Calculated properties

With DFT (r2SCAN), we obtain for triclinic Zr₆PtO (No. 2) a resistivity times mean free path along worst axis of 24.2 ×10⁻¹⁶ Ω m².
Calculations on trigonal La₃MgAl₂O₉ (No. 164) with DFT (r2SCAN) yield a resistivity times mean free path along worst axis of 50.1 ×10⁻¹⁶ Ω m² and a spin polarisation of current of -99 %.
With DFT (r2SCAN), we obtain for orthorhombic GaNpO (No. 59) a site moments (Np) of 3.38 μB and a site moments (O) of -0.04 μB.
With hybrid DFT (HSE06), we obtain for monoclinic NaEu₃Ti₄O₁₂ (No. 6) a calculated gap of one spin of 3.91 eV.